{"formula": "Cu3Al2 intermetallic", "sg": "C2/m", "case": "+0.5% (001) biaxial strain", "xc": "DFT (PBEsol)", "density of electronic states g(E) within roughly 0.2 eV on either side of the Fermi level [states/eV per atom]": 0.206}